{"compound": "intermetallic ScZr6Zn2", "space_group": "C2/m", "method": "r2SCAN", "permittivity at 633 nm (ε1)": -2.4, "permittivity at 633 nm (ε2)": 24}
{"compound": "Ta3Mn", "space_group": "Immm", "method": "r2SCAN", "permittivity at 633 nm (ε1)": -1.0, "permittivity at 633 nm (ε2)": 31}
{"compound": "ZrCr2", "space_group": "Cmcm", "method": "r2SCAN", "permittivity at 633 nm (ε1)": 3.3, "permittivity at 633 nm (ε2)": 25}
{"compound": "palladium platinum silicide (PdPt3Si2)", "space_group": "Pmc21", "method": "r2SCAN", "permittivity at 633 nm (ε1)": 1.3, "permittivity at 633 nm (ε2)": 26}
{"compound": "intermetallic Hf2TaNi", "space_group": "P4/mmm", "method": "r2SCAN", "permittivity at 633 nm (ε1)": -11, "permittivity at 633 nm (ε2)": 28}
{"compound": "intermetallic Ca2ZnAl", "space_group": "P4/mmm", "method": "r2SCAN", "permittivity at 633 nm (ε1)": -0.11, "permittivity at 633 nm (ε2)": 11}
{"compound": "intermetallic Y3Cu4Zn4", "space_group": "Immm", "method": "r2SCAN", "permittivity at 633 nm (ε1)": -13, "permittivity at 633 nm (ε2)": 8.0}
{"compound": "Ba2Cu3InGe4", "space_group": "P-4m2", "method": "r2SCAN", "permittivity at 633 nm (ε1)": 3.5, "permittivity at 633 nm (ε2)": 14}
{"compound": "intermetallic VRuRh", "space_group": "P3m1", "method": "r2SCAN", "permittivity at 633 nm (ε1)": 11, "permittivity at 633 nm (ε2)": 52}
{"compound": "iodine (I)", "space_group": "Immm", "method": "r²SCAN+rVV10", "permittivity at 633 nm (ε1)": -8.2, "permittivity at 633 nm (ε2)": 0.70}
{"compound": "intermetallic YScGa4", "space_group": "Immm", "method": "r2SCAN", "permittivity at 633 nm (ε1)": 5.0, "permittivity at 633 nm (ε2)": 17}
{"compound": "palladium bismuth selenide (Pd3Bi2Se)", "space_group": "C2/c", "method": "r2SCAN", "permittivity at 633 nm (ε1)": -10, "permittivity at 633 nm (ε2)": 25}
{"compound": "intermetallic La2Ni4CuSn3", "space_group": "P-4m2", "method": "r2SCAN", "permittivity at 633 nm (ε1)": -3.3, "permittivity at 633 nm (ε2)": 13}
{"compound": "intermetallic TiCoAl", "space_group": "P63/mmc", "method": "r2SCAN", "permittivity at 633 nm (ε1)": 11, "permittivity at 633 nm (ε2)": 29}
{"compound": "intermetallic MgTaPt6", "space_group": "P4/mmm", "method": "r2SCAN", "permittivity at 633 nm (ε1)": 8.8, "permittivity at 633 nm (ε2)": 29}
{"compound": "In5Se", "space_group": "P4/mmm", "method": "r2SCAN", "permittivity at 633 nm (ε1)": -30, "permittivity at 633 nm (ε2)": 26}